Simulation summary

Calculations on the V_O-B_Si complex in alpha-quartz silica (net spin 0 μB at charge +1 and 1 μB at charge 0, in a metastable form at charge +1) with HISS yield a mass-weighted lattice relaxation ΔQ between the +1 and 0 charge states of 3.53 amu^½ Å and a maximum ionic displacement between the +1 and 0 charge states of 0.58 Å.
With HSE06, we obtain for Al_La in A-lanthanum oxide (net spin 0 μB at charge 0 and 1 μB at charge -1) (remark: depends on the cell's size) a mass-weighted lattice relaxation ΔQ between the 0 and -1 charge states of 3.02 amu^½ Å and a maximum ionic displacement between the 0 and -1 charge states of 0.15 Å.
With HSE06, we obtain for Hfᵢ in c-silicon (net spin 3 μB at charge +1 and 2 μB at charge 0) (remark: the spin is unsure) a mass-weighted lattice relaxation ΔQ between the +1 and 0 charge states of 0.80 amu^½ Å and a maximum ionic displacement between the +1 and 0 charge states of 0.04 Å.
With HISS, we obtain for S_C in 4H-silicon carbide (P6₃mc, hexagonal) (on the hexagonal site of C, net spin 0 μB at charge +2 and 1 μB at charge +1) a mass-weighted lattice relaxation ΔQ between the +2 and +1 charge states of 1.40 amu^½ Å and a maximum ionic displacement between the +2 and +1 charge states of 0.23 Å.
With DD-r²SCAN, we obtain for a vacancy of Ga in wurtzite GaN (P63mc) (net spin 3 μB at charge 0 and 2 μB at charge -1) (remark: the spin is unsure) a mass-weighted lattice relaxation ΔQ between the 0 and -1 charge states of 1.70 amu^½ Å and a maximum ionic displacement between the 0 and -1 charge states of 0.12 Å.
Calculations on Te_O in monoclinic hafnium oxide (on the O site with 4 Hf neighbours at a mean 2.20 Å, net spin 1 μB at charge +3 and 0 μB at charge +2, in a metastable form at charge +2) with r²SCAN (remark: it has rearranged away from the named sites; one charge is never the lowest (negative U)) yield a mass-weighted lattice relaxation ΔQ between the +3 and +2 charge states of 3.35 amu^½ Å and a maximum ionic displacement between the +3 and +2 charge states of 0.25 Å.
With r²SCAN, we obtain for Cᵢ in monoclinic gallium oxide (net spin 1 μB at charge +3 and 0 μB at charge +2, in a metastable form at charge +2) (remark: one charge is never the lowest (negative U)) a mass-weighted lattice relaxation ΔQ between the +3 and +2 charge states of 5.23 amu^½ Å and a maximum ionic displacement between the +3 and +2 charge states of 0.61 Å.
Calculations on the V_Si-V_N complex in β-silicon nitride (on the N site with 3 Si neighbours at a mean 1.74 Å, net spin 0 μB at charge -1 and 1 μB at charge -2, in a metastable form at charge -2) with r²SCAN (remark: one charge is never the lowest (negative U)) yield a mass-weighted lattice relaxation ΔQ between the -1 and -2 charge states of 4.34 amu^½ Å and a maximum ionic displacement between the -1 and -2 charge states of 0.97 Å.